Computed values

## Ti-doped (10-12)[1-210] symmetric tilt GB in hcp Ru, substituting for Ru 3.4 Å from the boundary plane, one solute atom per 0.69 nm²
r²SCAN results
remark: this method missed its lab check
solute segregation energy, referenced to a substitutional site in bulk Ru (negative values favour segregation): -0.15 eV